Simulation summary

optB88-vdW//rev-vdW-DF2 gives C adatom overlayer on Ir(100) (1.19 nm² of surface per periodic cell) (remark: the surface itself rearranges; lies above a mixture of thinner and denser layers in rev-vdW-DF2; may be far too high, as forms that rebuild the surface were set aside) a ΔEf per adsorbate at 13.4 nm^-2 vs. CH4(g) and H2(g), mean of 1.85 eV. r2SCAN+rVV10//rev-vdW-DF2 predicts that an adlayer of CHC on Al/Cu-terminated η2-CuAl(001) (axes b < c < a) (1.23 nm² of surface per periodic cell) (remark: not checked against measurements) has a ΔEf per adsorbate at 0.8 nm^-2 vs. CH4(g) and H2(g), mean of 3.97 eV. rev-vdW-DF2 predicts that a layer of adsorbed NH on aluminum-terminated Ni2Al3 (10-11) (1.21 nm² of surface per periodic cell) (remark: not checked against measurements; the surface itself rearranges) has a ΔEf per adsorbate at 6.6 nm^-2 vs. NH3(g) and H2(g), mean of -1.15 eV, a ΔEf per adsorbate at 8.3 nm^-2 vs. NH3(g) and H2(g), mean of -1.06 eV, a ΔEf per adsorbate at 10.8 nm^-2 vs. NH3(g) and H2(g), mean of -1.01 eV, a ΔEf per adsorbate at 12.4 nm^-2 vs. NH3(g) and H2(g), mean of -0.89 eV and a ΔEf per adsorbate at 13.2 nm^-2 vs. NH3(g) and H2(g), mean of -0.76 eV. optB88-vdW//rev-vdW-DF2 predicts that a NH adlayer on Al-terminated tetragonal D0₂₃ ZrAl3(110) (1.47 nm² of surface per periodic cell) (remark: not checked against measurements; the surface itself rearranges) has a ΔEf per adsorbate at 12.2 nm^-2 vs. NH3(g) and H2(g), mean of -0.99 eV and a ΔEf per adsorbate at 14.3 nm^-2 vs. NH3(g) and H2(g), mean of -0.89 eV. r2SCAN+rVV10//rev-vdW-DF2 gives F adatom overlayer on Rh(100) (1.16 nm² of surface per periodic cell) (remark: a forced packing, past saturation) a mean energy of formation per adsorbate from F2(g) at 18.9 per nm² of -2.17 eV. optB88-vdW//rev-vdW-DF2 gives an adlayer of atomic Cu on Al/Cu-terminated θ-CuAl2(101) (1.41 nm² cell) (remark: not checked against measurements; the surface itself rearranges; lies above a mixture of thinner and denser layers in rev-vdW-DF2) an E_f per adsorbate at 4.3 nm⁻² (average, referenced to bulk Cu) of -0.04 eV.